1. 4H-CSi, Ge substituting for Si neighboring a vacancy on the Si sublattice, both on k sites of Si, spin moment 2 μB in charge state -2 and 1 μB in charge state -3: HISS (remark: the spin is unsure; the pair isn't bound at some charges; such values missed their lab check) vertical emission energy for radiative capture of an electron by the defect in charge state -2 0.19 eV, vertical photoionization energy for electron emission from charge state -3 1.07 eV, vertical photoluminescence energy for hole capture at charge -3 2.61 eV, vertical photoionization energy for hole emission from charge state -2 3.49 eV
2. monoclinic HfO2 in P21/c, No. 14, Ti substituting for Hf neighboring a vacancy on the O sublattice, at the O site with 3 Hf neighbors (average distance 2.08 Å), spin moment 0 μB in the +2 charge state and 1 μB in the +1 charge state: r²SCAN (remark: the host also self-traps holes; such energies were too low in their lab check) vertical photoluminescence energy for hole capture at charge +1 1.61 eV, vertical photoionization energy for hole emission from charge state +2 3.44 eV
3. wurtzite AlN in P63mc, No. 186, Zn substituting for Al neighboring the H interstitial, overall spin moment 1 μB when the defect charge is -1, 0 μB when it is -2: DD-r2SCAN (remark: one charge is never the lowest (negative U); the pair isn't bound at some charges; such values missed their lab check) vertical emission energy for radiative capture of an electron by the defect in charge state -1 1.63 eV, vertical photoionization energy for electron emission from charge state -2 4.61 eV, vertical photoluminescence energy for hole capture at charge -2 2.04 eV, vertical photoionization energy for hole emission from charge state -1 5.01 eV
4. anatase TiO2 in I41/amd, Ni on Ti's site, net spin 0 μB at charge 0 and 1 μB at charge -1: HSE06 (remark: the same atoms are lower as another defect; such energies were too low in their lab check) vertical emission energy for radiative capture of an electron by the defect in charge state 0 1.60 eV, vertical photoionization energy for electron emission from charge state -1 3.49 eV
5. alpha-Al2O3 in R-3c, Co on Al's site, net spin 0 μB at charge 0 and 1 μB at charge -1, in a metastable form at charge -1: r²SCAN (remark: a lower electronic state was found; such energies were too low in their lab check) vertical emission energy for radiative capture of an electron by the defect in charge state 0 2.18 eV, vertical photoionization energy for electron emission from charge state -1 4.95 eV, vertical photoluminescence energy for hole capture at charge -1 2.20 eV, vertical photoionization energy for hole emission from charge state 0 4.97 eV
6. diamond cubic Si in Fd-3m, No. 227, Ga on a lattice site neighboring the Fe interstitial, overall spin moment 4 μB when the defect charge is +1, 3 μB when it is 0: r²SCAN (remark: such energies were too low in their lab check) vertical emission energy for radiative capture of an electron by the defect in charge state +1 0.68 eV, vertical photoionization energy for hole emission from charge state +1 0.09 eV
7. cubic O3Y2, vacancy on the Y sublattice, at the Y site with 6 O neighbors (average distance 2.28 Å), spin moment 2 μB in the +1 charge state and 1 μB in the 0 charge state: DD-r2SCAN (remark: the host also self-traps holes; such values missed their lab check) vertical photoluminescence energy for hole capture at charge 0 0.48 eV, vertical photoionization energy for hole emission from charge state +1 3.10 eV
8. monoclinic O2Zr, N substituting for O, O sublattice position coordinated by 3 Zr atoms, mean separation 2.09 Å, total spin magnetization 1 μB (charge state +2), 0 μB (charge state +1), metastable state of the +2 defect: r²SCAN (remark: one charge is never the lowest (negative U); such energies were too low in their lab check) vertical emission energy for radiative capture of an electron by the defect in charge state +2 1.98 eV
9. wurtzite GaN in P63mc, No. 186, Mg substituting for Ga neighboring a vacancy on the N sublattice, overall spin moment 1 μB when the defect charge is +1, 0 μB when it is 0: r²SCAN (remark: one charge is never the lowest (negative U); such energies were too low in their lab check) vertical emission energy for radiative capture of an electron by the defect in charge state +1 1.24 eV, vertical photoionization energy for hole emission from charge state +1 1.13 eV
10. beta-N4Si3 in P63/m, No. 176, Ge substituting for Si neighboring Ge substituting for Si, total spin moment of 1 μB in the -1 charge state and 0 μB in the -2 charge state, with a metastable structure in the -1 charge state: r²SCAN (remark: it has rearranged away from the named sites; one charge is never the lowest (negative U); such energies were too low in their lab check) vertical emission energy for radiative capture of an electron by the defect in charge state -1 1.02 eV, vertical photoionization energy for electron emission from charge state -2 3.53 eV, vertical photoluminescence energy for hole capture at charge -2 1.45 eV, vertical photoionization energy for hole emission from charge state -1 3.97 eV
11. GaSb-I, O substituting for Sb, overall spin moment 0 μB when the defect charge is +1, 1 μB when it is 0: HISS (remark: one charge is never the lowest (negative U); such values missed their lab check) vertical emission energy for radiative capture of an electron by the defect in charge state +1 0.19 eV, vertical photoionization energy for electron emission from charge state 0 0.83 eV, vertical photoluminescence energy for hole capture at charge 0 0.25 eV, vertical photoionization energy for hole emission from charge state +1 0.89 eV
12. argutite (GeO2), Ag substituting for Ge, total spin moment of 0 μB in the +1 charge state and 1 μB in the 0 charge state, with a metastable structure in the +1 charge state: DD-r2SCAN (remark: such values missed their lab check) vertical emission energy for radiative capture of an electron by the defect in charge state +1 2.82 eV, vertical photoionization energy for electron emission from charge state 0 4.70 eV, vertical photoluminescence energy for hole capture at charge 0 0.30 eV, vertical photoionization energy for hole emission from charge state +1 2.18 eV
13. rutile O2Sn in P42/mnm, No. 136, Y substituting for Sn, overall spin moment 1 μB when the defect charge is 0, 0 μB when it is -1: HISS (remark: such values missed their lab check) vertical emission energy for radiative capture of an electron by the defect in charge state 0 1.42 eV, vertical photoionization energy for hole emission from charge state 0 2.64 eV
14. GaInO4Zn in P2/m, No. 10, Ga antisite on the Zn site neighboring a vacancy on the In sublattice, cation-ordered structure, In site coordinated by 6 O, average distance 2.19 Å, total magnetic moment 1 μB for q = -1 and 0 μB for q = -2: DD-r2SCAN (remark: such values missed their lab check) vertical emission energy for radiative capture of an electron by the defect in charge state -1 0.82 eV, vertical photoionization energy for electron emission from charge state -2 3.30 eV, vertical photoluminescence energy for hole capture at charge -2 0.78 eV, vertical photoionization energy for hole emission from charge state -1 3.26 eV
15. beta-Ga2O3 in C2/m, No. 12, N substituting for O neighboring a vacancy on the O sublattice, at O sites with 3 Ga neighbors (average 1.91 Å) and 4 Ga neighbors (average 2.01 Å), spin moment 1 μB in the 0 charge state and 0 μB in the -1 charge state, with the -1 charge state in a metastable structure: HISS (remark: one charge is never the lowest (negative U); the host also self-traps holes; such values missed their lab check) vertical photoluminescence energy for hole capture at charge -1 2.71 eV, vertical photoionization energy for hole emission from charge state 0 5.38 eV
16. C in Fd-3m, No. 227, Tc on a lattice site, overall spin moment 1 μB when the defect charge is 0, 0 μB when it is -1: DD-r2SCAN (remark: such values missed their lab check) vertical emission energy for radiative capture of an electron by the defect in charge state 0 2.42 eV, vertical photoionization energy for electron emission from charge state -1 2.49 eV, vertical photoluminescence energy for hole capture at charge -1 3.10 eV, vertical photoionization energy for hole emission from charge state 0 3.16 eV
17. zinc-blende GaP, As substituting for Ga, overall spin moment 1 μB when the defect charge is +1, 0 μB when it is 0: DD-r2SCAN (remark: such values missed their lab check) vertical emission energy for radiative capture of an electron by the defect in charge state +1 0.99 eV, vertical photoionization energy for electron emission from charge state 0 1.35 eV, vertical photoluminescence energy for hole capture at charge 0 1.01 eV, vertical photoionization energy for hole emission from charge state +1 1.36 eV
18. HfO4Zr in Pc, No. 7, S substituting for O, O site, CN = 2 Hf + 1 Zr, ⟨d⟩ = 2.11 Å, M = 1 μB (q = +3) and 0 μB (q = +2), metastable geometry for q = +3: HISS (remark: one charge is never the lowest (negative U); such values missed their lab check) vertical emission energy for radiative capture of an electron by the defect in charge state +3 4.14 eV
19. hexagonal La2O3 in P-3m1, No. 164, F substituting for O, at the O site with 6 La neighbors (average distance 2.73 Å), spin moment 0 μB in the +1 charge state and 1 μB in the 0 charge state: DD-r2SCAN (remark: the host also self-traps holes; such values missed their lab check) vertical photoluminescence energy for hole capture at charge 0 4.45 eV